Calculated properties

Q: What does DFT-PBEsol give for tetragonal Mg3SnO4 [No. 115]?
A: The average volume per atom is 13.5 Å³/atom.

Q: What does HSE06+D3(BJ) give for orthorhombic Sc2S2BrI [No. 25]?
A: The compression modulus is 31 GPa.

Q: What does HISS give for YPd2Al3 [P6/mmm] (+1.5% biaxial strain in the (10-10) plane)?
A: The average volume per atom is 17.8 Å³/atom.

Task: estimate the rVV10 result for monoclinic Ge2Te2SSe [No. 8].
Answer: computed band gap 0.00 eV